DFT results

Formula & Symmetry & Theory & Formation energy [eV/atom] \\
\hline
LaRhPO & P4/nmm & r2SCAN meta-GGA & -2.3 \\
La$_2$Pd$_4$Sn$_3$ & Cmce & r2SCAN meta-GGA & -0.8 \\
Ce$_2$SeBr$_2$ & R$\bar{3}$m & r2SCAN+rVV10 & -2.0 \\
CeAc$_2$NiO$_6$ & C2/m & r2SCAN+U & -3.2 \\
CrRh$_3$Zn$_2$ & Cmmm & r2SCAN meta-GGA & -0.4 \\
Y2ZnB2 & Cmmm & r2SCAN meta-GGA & -0.5 \\
AgAu$_3$Al$_2$ & C2/m & r2SCAN meta-GGA & -0.2 \\
Cs$_2$VTe$_2$S & C2/m & r2SCAN+rVV10 & -1.1 \\
Co9Ga4Nd & I4/mcm, No. 140 & r2SCAN meta-GGA & -0.2 \\
Nb$_{14}$MoRu & Cmmm & r2SCAN meta-GGA & -0.1 \\
Fe3CoAs8 & P2/m & r2SCAN meta-GGA & -0.2 \\
V$_3$MoB$_4$ & Pmm2 & r2SCAN meta-GGA & -0.8 \\
Y$_2$Pt$_9$Cu & P4/mmm & r2SCAN meta-GGA & -0.7 \\
K$_2$OsBr$_6$ & C2/m & r2SCAN+rVV10 & -1.0 \\
Eu$_2$AgTe$_4$ & P$\bar{4}$m2 & r2SCAN+rVV10 & -1.2 \\
Ce$_4$MnBr$_5$ & C2/m & r2SCAN+rVV10 & -1.4 \\
NaCuZnF6 & P-31c & r2SCAN meta-GGA & -2.3 \\
LaAc2ThBi4 & P2/m & r2SCAN+rVV10 & -1.2 \\
Ta$_3$Fe & Pm$\bar{3}$n & r2SCAN meta-GGA & 0.0 \\
Rh$_2$CrGa & I4/mmm & r2SCAN meta-GGA & -0.5 \\
Cs$_2$SeBr$_2$F$_4$ & I4/mmm & r2SCAN+rVV10 & -2.0 \\
V$_3$PtN & Pmmm & r2SCAN meta-GGA & -0.8 \\
ScCo$_3$Ru$_3$P$_4$ & P$\bar{6}$m2 & r2SCAN meta-GGA & -0.8 \\
Zr$_4$As$_3$P & R$\bar{3}$m & r2SCAN meta-GGA & -1.3 \\